Calculated properties

Within GGA-PBEsol, a neutral Ga-on-Pd antisite in HfRuPdGa [I-4m2] (32-atom cell) is found to have an electronic DOS in a window of about ±0.4 eV centered on the Fermi energy of 0.408 states/eV per atom.

Ru incorporated on the Ti sublattice (Ru_Ti) in Heusler TiCo2Al [Fm-3m] (1 in every 8 substituted) was studied in MS0, where its electronic DOS in a window of about ±0.4 eV centered on the Fermi energy equals 0.286 states/eV per atom, its electron spin polarization in an energy window around E_F equals 79.89 %, its total magnetic moment per cell equals 12 μ_B and its maximum site-projected spin moment equals 1.173 μ_B.